Computed values

Within r2SCAN on r2SCAN+rVV10 geometries, an S atom (bonded to 2 C) of intact adsorbed thiophene on pristine p(2×2)-reconstructed Si(100) with buckled dimers (adsorbed at a surface density of 0.85 × 10¹⁴ per cm²) is found to have a S Bader charge (ground state) of -0.03 e, a Bader charge of S with the core hole (hole charge included) of -0.01 e and a screening electrons gained by the adsorbate with the core hole (Bader count, which overstates charge transfer) of 0.44. A complex of a carbon-for-sulfur substitution and a carbon-for-sulfur substitution (C_S–C_S) in 2H-molybdenum disulphide (P6_3/mmc, no. 194) (2H polytype, at the measured lattice, charge 0, atom: S with 3 Mo at 2.40 to 2.41 Å, 3.2 Å from the defect) was studied in r²SCAN, where its net Bader charge on S in the ground state equals -0.65 e and its defect-induced change in the Bader charge on sulfur equals -0.02 e. S at a vacancy trap on the Al sublattice of nickel monoaluminide (NiAl) (Pm-3m, no. 221) (S adjacent to 8 Ni and 6 Al) was studied in r²SCAN, where its S Bader charge equals -0.75 e and its V_Bader(S) equals 14.8 Å^3. An S atom (in C2H5S; bonded to C, and to 3 W of the surface) of the adsorbed product of the step EtSH → SEt* + H* (EtSH dissociates at a bond to H) on clean W(110) (adsorbed at a surface density of 0.88 × 10¹⁴ per cm²) was studied in r2SCAN on r2SCAN+rVV10 geometries (remark: the product may have lower forms), where its S Bader charge (ground state) equals -0.71 e, its Bader charge of S with the core hole (hole charge included) equals -0.61 e and its screening electrons gained by the adsorbate with the core hole (Bader count, which overstates charge transfer) equals 0.77. Within r²SCAN, a complex of an interstitial hydrogen atom and an interstitial hydrogen atom (H_i–H_i) in 2H-tungsten disulfide (2H polytype, at the measured lattice, charge 0, atom: S with 3 W at 2.38 to 2.40 Å, 2.1 Å from the defect) is found to have a net Bader charge on S in the ground state of -0.68 e and a defect-induced change in the Bader charge on sulfur of 0.00 e. An S atom (in C2H5S; bonded to C, and to 2 La of the surface; accepting an H bond from O) of the adsorbed product of the step OH* + EtSH → SEt* + H2O on (0001) face of hexagonal-phase La2O3 after hydroxylation, with OH at an areal density of 10.0 nm⁻² (adsorbed at a surface density of 0.83 × 10¹⁴ per cm²) was studied in r2SCAN on r2SCAN+rVV10 geometries (remark: one of several forms of this termination; the surface is metastable, as it has a lower form; the product may have lower forms), where its S Bader charge (ground state) equals -0.67 e. An S atom (in C2H5S; bonded to C, and to Hf of the surface; accepting an H bond from O) of reacted EtSH (split into C2H5S (on Hf) and H (on O)) on clean monoclinic HfO2(-111) surface (adsorbed at a surface density of 0.76 × 10¹⁴ per cm²) was studied in r2SCAN on r2SCAN+rVV10 geometries (remark: other products may be lower), where its S Bader charge (ground state) equals -0.64 e, its Bader charge of S with the core hole (hole charge included) equals -0.36 e and its screening electrons gained by the adsorbate with the core hole (Bader count, which overstates charge transfer) equals 0.30. An S atom (in SH; bonded to H, and to Al of the surface) of reacted H2S (split into SH (on Al) and H (on O)) on clean (0001) face of Al2O3 in the alpha phase (adsorbed at a surface density of 0.73 × 10¹⁴ per cm²) was studied in r2SCAN on r2SCAN+rVV10 geometries (remark: other products may be lower), where its S Bader charge (ground state) equals -0.72 e, its Bader charge of S with the core hole (hole charge included) equals -0.35 e and its screening electrons gained by the adsorbate with the core hole (Bader count, which overstates charge transfer) equals 0.15.